DFT results

| formula | system | method | remark | result |
|---|---|---|---|---|
| gas-phase ion-pair process e⁻ + InCl(OH)2 → InCl(OH)⁺ + OH⁻ + e⁻ | - | r2SCAN-D4//ωB97X-D3(BJ) | not checked against measurements | thermochemical threshold at 0 K 9.76 eV |
| OH-covered a-SiO2 with 4.1 OH sites per nm² | reaction O-H* + SiH(NMe2)3 → O-Si(NMe2)3* + H2 (first ligand exchange), A_cell = 1.45 nm² | RPBE//r2SCAN+rVV10 | not checked against measurements; includes a rearrangement after desorption; one patch of a glass that a learned potential made | energy required to desorb the gaseous product -0.50 eV |